Calculated properties

compound; system; functional; remark; result
amorphous oxide with a metal composition of In:Ga:Zn = 2:1:3; O atom (bonded to 3 In and 1 Zn at 2.01 to 2.27 Å), defect-free quenched configuration #6; HSE06 on r2SCAN geometries; "such values missed their lab check; a learned potential made the glass"; ¹⁷O quadrupolar coupling constant C_Q 2.81 MHz
substrate-free (0001) slab of 4 cation planes cut from hexagonal La2O3 (space group P-3m1); hkl for a 3.9 × 3.9 × 6.1 Å cell, 2×2 in-plane cell, +5 HF per face per 53 Å²; r2SCAN+rVV10; "not checked against measurements; the film left that phase as it relaxed, and what it became depends on the search; the phase may yet survive in DFT"; "surface excess energy per unit area relative to the parent crystal and gaseous HF at 0 K, averaged over both sides -2.201 J/m2; energy referenced to the hexagonal bulk (P-3m1) and free HF at 0 K -917.5 meV per cation; binding energy per adsorbed HF relative to the pristine film (negative for favorable binding) -2.117 eV"
alpha-AlF3 (01-12), 5-fold coordinated site; ligand transfer F* + SiCl3(CH3) → Cl* + SiFCl2(CH3), which hands Cl to a top Al atom (originally bonded to 5 F), surface unit cell of 1.92 nm²; rev-vdW-DF2//r2SCAN+rVV10; r2SCAN+rVV10 missed its lab check on barriers; "activation barrier relative to the adsorbed state 0.34 eV; transition-state energy vs. reactants at infinite separation -0.35 eV; reverse barrier from the adsorbed products 0.15 eV"
amorphous oxide with a metal composition of In:Ga:Zn = 3:2:1; "O atom (bonded to 3 In and 1 Ga; 2.83 Å from the defect) at interstitial H (charge -1; as a hydroxyl; nearest metals In at 2.6 Å, Zn at 2.6 Å, In at 2.7 Å, Ga at 2.8 Å and Ga at 3.0 Å)"; HSE06 on r2SCAN geometries; "such values missed their lab check; a learned potential made the glass; it may ionize in a larger cell; metals trap two of the electrons, and in HSE06 such forms are almost never as stable as charge +1; the sign means little, as η is near 1"; ¹⁷O quadrupolar coupling constant C_Q -3.71 MHz